Calculated properties

| Compound | Symmetry | Method | Hill shear modulus [GPa] | Young's modulus E in the Hill approximation [GPa] | C11 [GPa] | C12 [GPa] | C13 [GPa] | C33 [GPa] |
|---|---|---|---|---|---|---|---|---|
| ScLiSeTe | R3m, rhombohedral | PET-OMat-S+D3(BJ) (machine-learned potential) | 5.73 | 16.27 | 60.68 | 47.66 | 24.56 | 30.16 |